Calculated properties

Q: What does ωB97M-V/SMD//B3LYP-D4 with no outer waters give for [VO2(C3H2O4)(H2O)]⁻ in aqueous solution (distorted trigonal bipyramidal, singlet, ligand bound by 2 carboxyl O; ligand, in any protonation state: malonate)?
A: The lowest Wiberg bond index (WBI) among the V–carboxyl O bonds is 0.43, the largest Wiberg bond index between V and a carboxyl O of the ligand is 0.50, the smallest V–O Wiberg index among the oxo groups is 1.82, the V–O(oxo) Wiberg bond order (max.) is 1.83 and the Wiberg bond order between V and coordinated water is 0.27.

Task: estimate the ωB97M-V/SMD//B3LYP-D4 with no outer waters result for [VO(C2HO4)(OH)(H2O)2]⁺ dissolved in water (distorted octahedral, singlet, ligand bound by 2 carboxyl O, protonated at carboxyl O; ligand, in any protonation state: oxalate).
Answer: lowest Wiberg bond index (WBI) among the V–carboxyl O bonds 0.30, largest Wiberg bond index between V and a carboxyl O of the ligand 0.56, Wiberg bond order between V and the oxo ligand 2.20, V-OH bond order (Wiberg) 1.15, smallest Wiberg bond order among the V–OH2 bonds 0.16 and maximum V–OH₂ Wiberg bond index 0.40